Relaxed structures from a DFT study of an adlayer of NiCp on Ni/Si-terminated NiSi(010) (axes b < a < c)

They can include metastable forms and reference structures, such as a clean host or a free molecule. Learned potentials proposed many of the starting structures, and made any amorphous part.

A slab (C45H45Ni69Si60), relaxed in rev-vdW-DF2 with the first 48 atoms held:
219
Lattice="15.2252 0 0 -4.7476 11.3801 0 0 0 27.5" pbc="T T F"
Ni 6.304 1.151 6
Ni 13.917 1.151 6
Ni 0.941 2.584 6
Ni 8.554 2.584 6
Si 3.21 2.788 6
Si 10.822 2.788 6
Si -1.292 3.429 6
Si 6.32 3.429 6
Ni 2.184 4.944 6
Ni 9.797 4.944 6
Ni 4.434 6.378 6
Ni 12.046 6.378 6
Si -0.91 6.582 6
Si 6.702 6.582 6
Si 2.2 7.222 6
Si 9.813 7.222 6
Ni -1.936 8.738 6
Ni 5.677 8.738 6
Ni 0.314 10.171 6
Ni 7.926 10.171 6
Si 2.582 10.375 6
Si 10.195 10.375 6
Si -1.92 11.015 6
Si 5.693 11.015 6
Si 4.785 0.365 7.682
Si 12.397 0.365 7.682
Si 0.283 1.005 7.682
Si 7.895 1.005 7.682
Ni 2.552 1.209 7.682
Ni 10.164 1.209 7.682
Ni 4.801 2.643 7.682
Ni 12.414 2.643 7.682
Si 0.665 4.158 7.682
Si 8.277 4.158 7.682
Si 3.775 4.798 7.682
Si 11.388 4.798 7.682
Ni -1.569 5.003 7.682
Ni 6.044 5.003 7.682
Ni 0.681 6.436 7.682
Ni 8.294 6.436 7.682
Si 4.157 7.952 7.682
Si 11.77 7.952 7.682
Si -0.345 8.592 7.682
Si 7.268 8.592 7.682
Ni 1.924 8.796 7.682
Ni 9.537 8.796 7.682
Ni -3.439 10.229 7.682
Ni 4.174 10.229 7.682
Ni 13.917 1.135 9.332
Si 3.188 2.769 9.345
Si 10.782 2.762 9.336
Si -1.261 3.441 9.338
Si -0.972 6.575 9.315
Si 2.244 7.241 9.344
Si 2.543 10.359 9.331
Ni 6.285 1.149 9.357
Ni 0.932 2.556 9.37
Ni 8.533 2.584 9.382
Si 6.283 3.43 9.39
Ni 2.19 4.938 9.353
Ni 9.781 4.941 9.382
Ni 4.443 6.36 9.355
Ni 12.01 6.382 9.385
Si 6.703 6.566 9.363
Si 9.756 7.235 9.411
Ni -1.971 8.747 9.358
Ni 5.689 8.726 9.352
Ni 0.289 10.171 9.373
Ni 7.929 10.155 9.37
Si 10.186 10.356 9.366
Si -1.986 11.022 9.407
Si 5.73 11.033 9.352
Ni 12.452 2.636 10.889
Ni 0.684 6.444 10.869
Ni 4.203 10.223 10.904
Si 4.755 0.398 11.017
Si 12.408 0.371 11.037
Si 7.965 0.943 10.968
Si 0.631 4.159 10.998
Si 8.245 4.187 11.042
Si 11.444 4.741 10.99
Si 4.134 7.947 11.016
Si 11.725 8.012 11.024
Si -0.303 8.552 10.962
Si 0.171 1.03 11.108
Ni 2.491 1.191 11.116
Ni 10.235 1.154 11.139
Ni 4.731 2.674 11.061
Si 3.756 4.848 11.068
Ni -1.52 4.961 11.12
Ni 6.017 4.985 11.108
Ni 8.232 6.478 11.111
Si 7.228 8.664 11.095
Ni 1.98 8.754 11.119
Ni -3.561 10.29 11.146
Ni 9.497 8.802 11.152
Ni 6.372 1.027 12.485
Ni 8.582 2.541 12.502
Ni 9.836 4.862 12.506
Ni 2.06 5.023 12.523
Ni 12.064 6.357 12.471
Ni -1.904 8.656 12.485
Ni 0.355 10.129 12.492
Ni 0.725 2.615 12.614
Si 10.924 2.824 12.633
Si 2.95 2.975 12.568
Si -0.852 6.614 12.639
Si 6.455 6.751 12.568
Ni 5.546 8.783 12.597
Ni 13.737 1.216 12.728
Si 6.325 3.232 12.708
Ni 4.192 6.447 12.669
Si 9.899 7.073 12.72
Ni 7.613 10.271 12.709
Si 2.697 10.376 12.683
Si 9.873 10.541 12.72
Si -1.848 10.854 12.677
Si -1.423 3.528 12.919
Si 1.701 7.327 12.897
Si 5.303 11.078 12.959
Ni 4.099 1.248 13.337
Ni 7.493 4.939 13.407
Ni 11.072 8.838 13.483
Ni 12.321 2.704 14.409
H 5.308 5.88 14.364
H 1.504 0.71 14.531
H 8.4 8.479 14.543
H 6.325 1.18 14.585
Ni 2.472 6.202 14.609
Ni 0.187 6.914 14.576
Ni 3.769 10.769 14.62
Ni -0.574 2.398 14.729
H 9.632 3.284 14.749
Ni 6.054 9.895 14.738
H -2.641 6.903 14.768
H 1.867 3.412 14.994
C 4.42 5.958 14.987
H 7.265 6.083 15.06
H 1.136 9.951 15.122
H 3.2 2.019 15.162
H 3.957 3.786 15.16
H -1.334 9.209 15.221
C 6.921 0.57 15.256
C 1.013 1.315 15.286
C 10.559 3.089 15.275
C -1.715 7.005 15.333
C 7.745 8.911 15.292
H 10.079 9.637 15.321
C 4.011 1.322 15.401
H 10.46 0.875 15.535
C 1.229 2.725 15.535
C 3.757 4.795 15.495
H 9.613 5.248 15.508
H 9.466 7.064 15.495
H 4.243 8.122 15.539
C 1.939 10.557 15.536
H 8.476 11.046 15.46
C 7.427 5.115 15.562
H 11.466 5.142 15.626
C -1.07 8.248 15.634
C 10.81 8.87 15.597
H -1.965 10.843 15.554
C 3.97 7.093 15.74
C 10.953 1.806 15.769
C 11.483 4.069 15.784
C 7.811 10.258 15.801
H -1.234 4.915 15.922
H 6.407 7.206 15.912
C 3.531 0.089 16.014
C 7.992 1.031 16.049
C -1.036 5.969 16.029
C 10.268 7.574 16.006
C 6.702 8.238 15.986
H 8.349 2.055 16.103
C 8.755 4.917 16.061
C 0.116 0.839 16.282
H 5.493 2.801 16.291
C 4.93 1.88 16.392
H 10.267 11.198 16.423
C 0.001 7.979 16.51
C 2.888 10.171 16.514
C 12.098 1.986 16.552
C 12.405 3.382 16.587
C 2.936 5.199 16.563
C 0.447 3.076 16.664
C 6.555 4.702 16.662
H 5.485 4.81 16.729
C 3.054 6.618 16.7
C -3.52 9.237 16.691
C 0.021 6.568 16.75
H -3.04 10.195 16.832
C 6.801 10.383 16.785
C 3.697 11.31 16.814
H 0.673 8.715 16.938
C 6.105 9.151 16.875
H 2.983 9.195 16.974
H 12.661 1.219 17.059
C -0.201 1.914 17.134
H 0.371 4.058 17.111
H 13.182 3.832 17.191
H 2.357 4.535 17.195
C 10.851 7.173 17.187
C 8.719 4.342 17.314
C -0.644 11.304 17.252
H 0.701 6.055 17.418
H 2.528 7.224 17.432
H 6.575 11.253 17.384
C 4.963 1.052 17.493
C 11.725 8.222 17.622
H 5.286 8.928 17.553
H 4.491 11.34 17.553
C 7.338 4.23 17.691
H 10.633 6.255 17.728
H 9.576 4.054 17.922
H -0.829 10.483 17.945
H 14.391 1.863 18.017
H 5.562 1.217 18.389
H 6.965 3.853 18.643
H -2.936 8.23 18.555

A slab (C45H45Ni69Si60), relaxed in rev-vdW-DF2 with the first 48 atoms held:
219
Lattice="15.2252 0 0 -4.7476 11.3801 0 0 0 27.5" pbc="T T F"
Ni 6.304 1.151 6
Ni 13.917 1.151 6
Ni 0.941 2.584 6
Ni 8.554 2.584 6
Si 3.21 2.788 6
Si 10.822 2.788 6
Si -1.292 3.429 6
Si 6.32 3.429 6
Ni 2.184 4.944 6
Ni 9.797 4.944 6
Ni 4.434 6.378 6
Ni 12.046 6.378 6
Si -0.91 6.582 6
Si 6.702 6.582 6
Si 2.2 7.222 6
Si 9.813 7.222 6
Ni -1.936 8.738 6
Ni 5.677 8.738 6
Ni 0.314 10.171 6
Ni 7.926 10.171 6
Si 2.582 10.375 6
Si 10.195 10.375 6
Si -1.92 11.015 6
Si 5.693 11.015 6
Si 4.785 0.365 7.682
Si 12.397 0.365 7.682
Si 0.283 1.005 7.682
Si 7.895 1.005 7.682
Ni 2.552 1.209 7.682
Ni 10.164 1.209 7.682
Ni 4.801 2.643 7.682
Ni 12.414 2.643 7.682
Si 0.665 4.158 7.682
Si 8.277 4.158 7.682
Si 3.775 4.798 7.682
Si 11.388 4.798 7.682
Ni -1.569 5.003 7.682
Ni 6.044 5.003 7.682
Ni 0.681 6.436 7.682
Ni 8.294 6.436 7.682
Si 4.157 7.952 7.682
Si 11.77 7.952 7.682
Si -0.345 8.592 7.682
Si 7.268 8.592 7.682
Ni 1.924 8.796 7.682
Ni 9.537 8.796 7.682
Ni -3.439 10.229 7.682
Ni 4.174 10.229 7.682
Ni 0.952 2.56 9.342
Si 10.803 2.758 9.342
Si -1.265 3.408 9.327
Si -0.934 6.595 9.324
Si 2.23 7.179 9.301
Ni -1.956 8.742 9.333
Si 2.577 10.417 9.344
Ni 13.931 1.131 9.374
Ni 6.288 1.152 9.379
Ni 8.533 2.567 9.356
Si 3.224 2.75 9.365
Si 6.284 3.428 9.372
Ni 2.191 4.907 9.367
Ni 9.785 4.928 9.399
Ni 4.431 6.363 9.402
Ni 12.045 6.389 9.351
Si 6.69 6.568 9.367
Si 9.806 7.212 9.363
Ni 5.661 8.735 9.376
Ni 0.29 10.183 9.358
Ni 7.926 10.16 9.361
Si 10.198 10.357 9.36
Si -1.933 11.024 9.366
Si 5.659 11.016 9.373
Si 11.517 4.767 10.925
Ni 1.868 8.79 10.873
Si 12.362 0.371 10.988
Ni 12.446 2.637 10.991
Si 0.655 4.137 11.012
Si 8.173 4.157 10.988
Si 3.758 4.736 11.047
Ni -1.482 4.993 10.995
Ni 0.676 6.444 10.952
Si 4.06 8.014 11.042
Si -0.399 8.572 11.013
Si 7.281 8.597 11.027
Ni -3.432 10.242 11.023
Si 4.76 0.361 11.059
Si 0.308 1.015 11.08
Si 7.899 1.02 11.072
Ni 2.574 1.203 11.098
Ni 10.186 1.215 11.105
Ni 4.79 2.639 11.108
Ni 6.019 4.957 11.115
Ni 8.264 6.474 11.058
Si 11.793 7.974 11.061
Ni 9.563 8.763 11.075
Ni 4.132 10.282 11.086
Ni 9.817 4.91 12.273
Ni 13.835 1.125 12.547
Ni 12.1 6.318 12.505
Ni 4.243 6.374 12.513
Si 6.443 6.759 12.534
Ni 5.61 8.805 12.531
Ni 7.92 10.162 12.538
Ni 6.291 1.041 12.602
Ni 0.943 2.615 12.614
Ni 8.548 2.608 12.581
Si 10.857 2.908 12.647
Ni 2.106 4.947 12.554
Ni 0.2 10.112 12.57
Si 2.44 10.306 12.626
Si -1.258 3.395 12.685
Si -0.773 6.69 12.721
Si 9.949 7.105 12.707
Si 2.089 7.267 12.703
Ni -1.943 8.672 12.672
Si 10.193 10.345 12.673
Si 3.24 2.737 12.792
Si 6.292 3.275 12.837
Si -1.918 10.977 12.777
Si 5.786 11.037 12.754
Ni 7.557 5.102 13.392
Ni -1.614 5.134 14.045
Ni 1.747 8.882 14.201
Ni -3.392 10.114 14.21
Ni 9.78 3.855 14.428
H 7.226 7.744 14.505
Ni 9.2 11.035 14.513
H 8.734 0.908 14.597
Ni 2.459 3.697 14.553
C 7.895 6.879 14.587
C 9.375 7.106 14.569
Ni 6.784 10.262 14.634
H 0.32 1.957 14.771
Ni 7.355 2.956 14.825
H 4.11 10.263 14.819
H 1.125 6.112 15.019
H 9.65 8.073 15.037
H -1.66 8.542 15.05
H 11.117 1.74 15.062
H 12.913 2.266 15.225
C 3.243 9.762 15.243
C -0.324 1.284 15.326
H 4.64 1.435 15.298
C 9.897 5.918 15.341
H -2.593 6.706 15.323
C 8.943 1.643 15.376
H 5.243 4.011 15.382
C 7.586 5.731 15.357
H 3.956 7.642 15.365
H -0.181 3.842 15.467
C 1.541 5.248 15.523
H 6.475 0.018 15.56
C 13.512 1.433 15.567
C 10.278 2.204 15.582
C 3.189 8.376 15.589
H 11.99 4.108 15.661
H 10.91 5.875 15.723
H 5.602 8.603 15.679
C -2.249 9.229 15.676
C 2.023 10.365 15.706
H -0.849 10.991 15.748
C 0.838 4.037 15.774
H 6.609 5.569 15.806
C 8.838 5.171 15.87
C -2.002 5.98 15.886
C 0.13 0.094 15.978
C 5.728 3.268 16.023
C 5.12 1.945 16.131
C 12.841 4.612 16.12
C 2.842 5.12 16.107
H 3.639 5.856 16.116
H -3.572 11.24 16.148
C 13.076 0.316 16.35
C 1.984 8.156 16.32
C 6.158 9.282 16.336
C -1.6 10.397 16.257
C 1.274 9.372 16.386
C 1.695 3.165 16.508
C 8.249 1.752 16.606
H 11.433 7.863 16.629
C 9.474 10.87 16.596
C 2.913 3.849 16.731
H 8.898 4.503 16.73
C -3.167 8.75 16.69
H 12.091 0.193 16.796
H 1.676 7.231 16.791
H 7.311 1.277 16.857
H 1.461 2.17 16.876
C -1.093 6.352 16.923
H 7.92 7.946 16.866
H 0.315 9.517 16.871
H 4.596 10.833 16.922
C 10.351 2.575 16.977
H -0.653 7.337 17.042
C 7.226 8.728 17.164
H 9.482 9.965 17.188
C 5.462 10.238 17.192
H 3.742 3.482 17.32
C -1.705 4.182 17.286
C 5.19 1.531 17.447
C 6.102 3.633 17.39
H 11.217 3.009 17.471
C -2.097 10.588 17.54
C 9.127 2.339 17.569
H 13.473 3.186 17.725
H 6.544 4.578 17.703
H 4.882 0.566 17.841
C -0.927 5.255 17.774
C -3.06 9.567 17.805
H 2.895 0.026 18.215
C 5.773 2.588 18.228
C 7.189 9.34 18.398
C 6.105 10.287 18.411
H 8.859 2.55 18.604
H -0.279 5.219 18.649
H -3.627 9.461 18.73
H 7.865 9.143 19.23
H 5.838 10.937 19.244
H 5.948 2.552 19.303
